Calculated properties

According to HSE06, tantalum-site ruthenium (Ru_Ta) in ZrTaN3 (space group Pnma) (1 in 8) has a theoretical widest DOS gap near the Fermi level EF of 0.443 eV, a theoretical ε(lowest unoccupied) − ε(highest occupied) of 0.443 eV, a total magnetic moment per cell of 1 Bohr magnetons and a largest single-site spin moment (m_max) of 0.595 Bohr magnetons.
According to rMGGAC, zinc-site nickel (Ni_Zn) (site 3 of 5) in Ca2Zn7In (space group P-4m2) (14.3% Ni) has a mean density of states in a window of roughly ±0.4 eV centred on EF of 0.493 states/eV per atom.
According to r2SCAN+rVV10, a free-standing 2D crystal of AlB2N3 (space group P63/mcm) (2 layers) has an energy of cleavage of 0.3 J m-2.
According to HSE06, the (110) surface of Au3In3Sn2 (space group Pmm2) (9.5 Å film) has an E_vac − EF of 4.3 eV.
At the optB88-vdW level, the (110) surface of TlAuI6 (space group C2/m) (12.9 Å film) shows an electron affinity of 5.2 eV.
According to r²SCAN, K2Na2CuPdS4 (space group Cm) has a mean density of states in a window of roughly ±0.4 eV centred on EF of 0.210 states/eV per atom and a KNaPdS2–KNaCuS2 mixing energy (Cmc21 endmembers as reference) of 1.953 meV per atom.
At the BEEF-vdW level, the (001) surface of Ti2NbSi6 (space group C222) (13.1 Å film) shows a mean density of states in a window of roughly ±0.2 eV centred on EF of 0.580 states/eV per atom.
According to PBEsol, the (10-10) surface of Zr6VGa2 (space group P-62m) (19.6 Å film) has an E_vac − EF of 3.6 eV.
At the MACE-MPA-0 (machine-learned potential) level, Cs2Rb2TeSSe4 (space group Cm) shows a heat of formation of -0.8 eV atom⁻¹.
According to HSE06, the (110) surface of GaGe2Sb (space group I-42d) (4.2 Å film) has an electron affinity of 4.7 eV.
According to LAK, a neutral Ni vacancy in BaNi2Si (space group P63/mmc) (32-atom cell, from the pure elements) (remark: doubtful: it includes the strain energy of another functional's geometry) has a formation enthalpy of 0.8 eV.
According to PBEsol, In substituting for Sn in Pd2Sn (space group Pnma) (1 in 8) has a mean density of states in a window of roughly ±0.4 eV centred on EF of 0.341 states/eV per atom.
At the r²SCAN level, the (101) surface of V8Sn (space group I4/mmm) (5.8 Å film) shows a mean density of states in a window of roughly ±0.2 eV centred on EF of 1.295 states/eV per atom.
At the PET-MAD-S 1.6 (machine-learned potential) level, ordered Ba0.75Ca0.25Te (space group P2/c) shows a Hill shear modulus of 18.79 GPa, a Young's modulus E in the Hill approximation of 47.38 GPa and a Poisson's ratio (Hill) of 0.260.
According to r2SCAN+SOC, the (100) surface of BaCu2Sb2 (space group P4/nmm) (6.9 Å film) has a mean density of states in a window of roughly ±0.2 eV centred on EF of 0.429 states/eV per atom.
According to PBEsol, arsenic-site germanium (Ge_As) (site 1 of 2) in K2Mo3As3 (space group P-6m2) (1 in 12) has a mean density of states in a window of roughly ±0.4 eV centred on EF of 0.542 states/eV per atom.